Computed values

* gas-phase reaction [Ga(OMe)]2 → 2 Ga(OMe): ωB97M(2)//PBE0-D3(BJ) (remark: not checked against measurements) dissociation enthalpy at 298 K 123.7 kJ mol⁻¹
* gaseous LaOCl, name: chlorooxolanthanum: ωB97X-D3(BJ) La–O interatomic distance 1.910 Å, La–Cl interatomic distance 2.651 Å, Cl–La–O angle 115 degrees
* low-density amorphous structure of InGaZnO₄ at 5.24 grams per cubic centimetre, O atom (bonded to 1 In, 1 Ga and 1 Zn; 3.11 Å from the defect) at an O vacancy (charge 0; the missing O was bonded to 1 In, 1 Ga and 1 Zn; nearest metals Zn at 1.6 Å, Ga at 1.8 Å, In at 2.5 Å, Zn at 2.6 Å and In at 3.1 Å): r2SCAN (remark: such values missed their lab check; a learned potential made the glass) electric quadrupole coupling constant C_Q of the O-17 nucleus 5.35 MHz, EFG asymmetry parameter η 0.47
* orthorhombic Pca2_1 ZrO₂:Al (6.25% of cation sites) with compensating vacancies on 1.56% and additional uncompensated vacancies on 1.56% of the O sites, stress-free, one Zr₃₀Al₂O₆₂ SQS, monodomain, 1 = long axis, 3 = polarization direction with fluorite as the nonpolar reference: LDA (remark: not checked against measurements; uncertain, as one strain is very soft) piezoelectric strain constant d33 -2.8 pm/V, piezoelectric strain constant d31 0.5 pm/V, piezoelectric strain constant d32 -2.8 pm/V, piezoelectric strain constant d15 -2.0 pm/V, piezoelectric strain constant d24 13.4 pm/V
* β-Si₃N₄(0001) with surface densities of 6.0 nm⁻² for NH₂ and 6.0 nm⁻² for NH, band of the N-H stretch of hydrogen-bonded NH2 bonded to two Si (the lower in wavenumber of 2 such; one mode per cell) at the reacting site after the step N-H* + MoF6 → N-MoF5* + HF, computational cell 1.5 nm² in area: r2SCAN+rVV10 (remark: such values missed their lab check in r2SCAN+rVV10; the product may have lower forms) vibrational frequency in the harmonic approximation 2934 cm-1, ν̃_harm with H replaced by ²H 2144 cm-1
* low-k organosilicate glass (SiCOH) with a 1:1 CH3:Si ratio (Si₂₂C₂₂O₃₃H₆₆ supercell), reaction Si-CH3 + H2 → Si-H + CH4 of one molecule with one Si-CH3 bond, in the cleavage product of one 1.86 Å bond selected for a low-lying TS, attacked Si originally coordinated to 2 O and 2 C, departing C to 3 H and 1 Si at 110°, 111° and 112° relative to that bond: r2SCAN+rVV10 (remark: the glass is a bond-switching model) Si(attacked)–H(attacking, from the molecule) distance 1.49 Å
* MoO₂Br₂* + B* → MoO₂Br* + BBr* step on the (321) surface of Mo: RPBE//rev-vdW-DF2 (remark: the saddle has no imaginary mode on a rigid slab; close to its periodic image, so may depend on the cell's size; the barrier may be too low, as DFT didn't follow the whole path) E_a relative to separately adsorbed reactants 1.39 eV
* zinc-blende GaAs in F-43m: HSE06 (partly with r2SCAN force constants) + Boltzmann transport (3- and 4-phonon and isotope scattering) (remark: only informally compared with measurements) 200 K lattice thermal conductivity 75.3 W/(m·K), 300 K lattice thermal conductivity 46.2 W/(m·K), 400 K lattice thermal conductivity 32.9 W/(m·K), 600 K lattice thermal conductivity 20.5 W/(m·K); vs lab value: thermal conductivity = 0.46 W/(cm K) (300 K)
* SiMe3F adsorbed on hydroxylated anatase TiO2(001), with 4.7 terminal OH per nm², coverage 0.78 per nm², intact: r2SCAN+rVV10 (remark: the real surface's reconstruction is left out) d_min(H···F) for O-H···F hydrogen bonds donated by the surface 1.81 Å, largest change in Si–F bond distance upon adsorption 0.026 Å
* H-covered Si(110), reaction Si3H8(g) + H* → Si2H5* + SiH4(g) (exchange with a surface group; the molecule's Si atom gives one of its own H atoms to the leaving group, and takes the surface's) at a surface Si atom, 1.25 nm² cell: RPBE//r2SCAN+rVV10 (remark: not checked against measurements) adsorption energy before reaction (negative if bound) 0.21 eV, E(separated products) − E(separated reactants) 0.22 eV, E(adsorbed products) − E(separated reactants), before desorption 0.30 eV, ΔE_des of the gaseous product -0.08 eV
* zirconium oxide (ZrO₂) in P4₂/nmc, tetragonal, Si_{O} center: HSE06 (remark: this charge state isn't settled) d_NN(Si–Zr) at q = -4 2.42 Å, Si displacement from the ideal lattice site, charge state -4 0.69 Å
* Si₂H₆* on NiSi(010) (Ni/Si termination, cell with b < a < c): detailed balance with unit sticking on optB88-vdW//rev-vdW-DF2 (remark: the same calculation in rev-vdW-DF2 missed its lab check on binding energies) base-10 logarithm of the desorption rate constant in s⁻¹ at 200 °C 7.5, base-10 logarithm of the desorption rate constant in s⁻¹ at 300 °C 9.0, base-10 logarithm of the desorption rate constant in s⁻¹ at 400 °C 10.1
* Σ7 (321)[-111] symmetric tilt grain boundary in fcc Cu: r2SCAN radius of the largest empty sphere, measured to the nearest atom center 1.97 Å
* amorphous Al2O3 with 7.2 OH per nm², reaction O-H* + MoO2Cl2 → O-MoO2Cl* + HCl at a full inhibitor layer of butyltrihydroxysilane (bound by Si(nBu)(OH)3 + OH* → SiC4H11O3* + H2O; 3.6 per nm²), 1.11 nm² cell: HSE06-D3(BJ)//r2SCAN+rVV10 (remark: not checked against measurements; one patch of a glass that a learned potential made; the separated products may be too high; the slab has a lower form) E(separated products) − E(separated reactants) -0.09 eV
* clean iridium (111) versus OH-terminated amorphous SiO₂ (4.1 OH/nm²), initial uptake of HfCl4 with no inhibitor, gas-phase precursor at a pressure of 10 Pa: transition-state theory on r2SCAN+rVV10 (no better than guessing on published processes) (remark: this method missed its lab check on sticking probabilities; first steps on ideal surfaces, not a film's selectivity; one patch of a glass that a learned potential made; the slab has a lower form; this approach missed its lab check on selectivity; uptake on Ir(111) may be too high) log10 of the Ir(111)/SiO₂ uptake rate ratio at 150 °C 0.0, log10 of the Ir(111)/SiO₂ uptake rate ratio at 250 °C 0.0, log10 of the Ir(111)/SiO₂ uptake rate ratio at 350 °C 0.0
* clean molybdenum (110) versus OH-terminated amorphous SiO₂ (4.1 OH/nm²), initial uptake of HfCl4 after the inhibitor butylphosphonic acid (100 Pa; a full layer wherever it stays), gas-phase precursor at a pressure of 10 Pa: transition-state theory on r2SCAN+rVV10 (no better than guessing on published processes) (remark: this method missed its lab check on sticking probabilities; first steps on ideal surfaces, not a film's selectivity; one patch of a glass that a learned potential made; the limits are for a further step that takes 1 s or no time; the slab has a lower form; this approach missed its lab check on selectivity; uptake on Mo(110) is rough; uptake on SiO2 may be too high) minimum log10 ratio of the uptake rate on Mo(110) to that on SiO₂ at 250 °C -16.5, minimum log10 ratio of the uptake rate on Mo(110) to that on SiO₂ at 350 °C -16.6, upper bound on log10 of the uptake-rate ratio, Mo(110) to SiO₂, at 250 °C -15.5, upper bound on log10 of the uptake-rate ratio, Mo(110) to SiO₂, at 350 °C -13.6
* the Σ7 (321) twin boundary in B20 CoSi: PBEsol (remark: not checked against measurements) γ_GB 1.454 J m⁻²
* MoO2(NH2)Br2 adsorbed on Mo/N-terminated β-Mo2N(001): rev-vdW-DF2 net Bader charge of the adsorbate -1.60 e, work-function difference between the surface with and without the adsorbate, one adsorbate per 1.08 nm² 1.29 eV, highest harmonic wavenumber of the adsorbate 3438 cm-1
* junction of two (111)-oriented face-centered cubic copper crystals separated by 2 atomic planes of (110)-oriented body-centered cubic tantalum, bottom-to-top order, 14:10:14 commensurate interface supercell (surface cells per layer), max. strain 2.1%, layer-to-layer twist of close-packed rows 9°, then 9°, top electrode twinned with respect to the bottom one: RPBE (remark: the same calculation in r2SCAN missed its lab check; an idealized interface) adhesion energy per unit area between the Ta and the upper Cu 2.79 J m⁻²
* otherwise clean (2×1)-Si(001) with a lone Sn atom right below the active site, reaction Cl* + H* → HCl(g) (recombinative desorption) at the two atoms of one dimer (Si-Cl and Si-H), slab model with a 2.36 nm² lateral cell: r2SCAN+rVV10 (remark: not checked against measurements) reaction energy ΔE_r to the isolated products 2.87 eV, energy of reaction to the adsorbed products (desorption not included) 2.58 eV, ΔE_des of the gaseous product 0.29 eV
* an adlayer of CH3 on Rh(211), 1.07 nm² cell: rev-vdW-DF2 mean energy of adsorption per adsorbed species at 0.9 nm⁻² (more negative = stronger binding, zero = unbound) -2.43 eV, mean energy of adsorption per adsorbed species at 2.8 nm⁻² (more negative = stronger binding, zero = unbound) -2.42 eV, mean energy of adsorption per adsorbed species at 5.6 nm⁻² (more negative = stronger binding, zero = unbound) -2.22 eV, mean energy of adsorption per adsorbed species at 7.5 nm⁻² (more negative = stronger binding, zero = unbound) -2.14 eV, mean energy of adsorption per adsorbed species at 8.4 nm⁻² (more negative = stronger binding, zero = unbound) -2.05 eV, mean energy of adsorption per adsorbed species at 9.4 nm⁻² (more negative = stronger binding, zero = unbound) -1.96 eV
* the gas-phase dissociative ionization e⁻ + InCl2(NSi2H6) → InCl(NSi2H6)⁺ + Cl + 2 e⁻: r2SCAN-D4//ωB97X-D3(BJ) (remark: not checked against measurements) thermochemical threshold at 0 K 11.21 eV
* RuCp2 adsorbed on bare bixbyite Y2O3(111), molecular adsorption, coverage 0.52 nm⁻²: HSE06-D3//r2SCAN+rVV10 (remark: not checked against measurements) adsorption energy (negative if bound) -1.32 eV
* F⁻-induced Si–Ge bond scission in the SiGe model cluster SiH(GeH₃)(SiH₃)-GeH₃ in water, 3 extra explicit H2O, [etchant] = 1 M, associative pathway: ωB97M-V/SMD//B3LYP-D4 (remark: this method missed its lab check; ωB97M-V's barriers for Ge and SiGe are far above those from measured etch rates) ΔG‡ at 25 °C (maximum rise in G from the reactants or any prior minimum) 95.0 kJ mol⁻¹, log10 of the reaction rate per bond in 1/s from the Eyring equation at 25 °C with 1 M etchant -3.9, log_10 of the second-order transition-state theory rate constant per bond in M⁻¹ s⁻¹ (25 °C, dilute limit) -3.9